DFT (r2SCAN) predicts that α-NbO2 (I41/a) has an E(VB) − E(VB−1) of 0.00 eV.